Crystal, System, Method, Remark, "Number of contacts from film Al to electrode Ru, normalized by interface area [per nm²]", Shortest distance from a film aluminum atom to an electrode ruthenium atom [Å], "avg. contact length, film Al to electrode Ru [Å]"
"shorted metal/AlN/metal structure ((0001)-oriented wurtzite film, Ru(0001) electrodes)", "8 cation planes thick, hcp Ru strained to fit the film, abrupt single-domain model, with 1/3 N added for each outermost cation at its top interface, polarized away from the top interface, at the interface that the polarization points toward", r2SCAN+rVV10, not checked against measurements, 24.0, 2.62, 2.88